First-principles data

* Cd2AsCl (space group P3m1), -2.4% biaxial strain in the (0001) plane: PBE lowest optical phonon at the zone centre (negative if imaginary) 29.94 cm⁻¹
* NbP (space group P-6m2), -0.75% biaxial strain in the (10-10) plane: r²SCAN lowest optical phonon at the zone centre (negative if imaginary) 323.0 cm⁻¹
* AlH3 (space group R-3c), at 4.5 GPa: PW91 lowest optical phonon at the zone centre (negative if imaginary) 303.7 cm⁻¹
* Cu3AgCl4 (space group P-43m): GFN1-xTB (tight binding) lowest optical phonon at the zone centre (negative if imaginary) 58.87 cm⁻¹
* tantalum pentoxide (space group Cmmm), +1.6% biaxial strain in the (001) plane: PET-OMAD-S (machine-learned potential) lowest optical phonon at the zone centre (negative if imaginary) -42.88 cm⁻¹
* hafnium titanate (space group Pmc21), +1.5% biaxial strain in the (100) plane: PBEsol lowest optical phonon at the zone centre (negative if imaginary) 38.20 cm⁻¹, mean electronic relative permittivity 3.683, long-wavelength refractive index (mean over directions) 1.919; vs measured: HfTiO4 (orthorhombic, Pbcn): refractive index 2.2 (film, at 550 nm, annealed, XPS Hf:Ti 0.38:0.62)
* CaIn2 (space group Fd-3m): PET-OMat-S (machine-learned potential) lowest optical phonon at the zone centre (negative if imaginary) 30.62 cm⁻¹
* PdFe4 (space group R-3m): EAM (force field) lowest optical phonon at the zone centre (negative if imaginary) 168.6 cm⁻¹